We ran PBEsol on a neutral vacant rubidium site in RbKMnF6 in F-43m, #216 (36 atoms/cell) and found that its total spin magnetic moment of the cell is 11 μB and its largest atomic spin magnetic moment is 2.279 μB.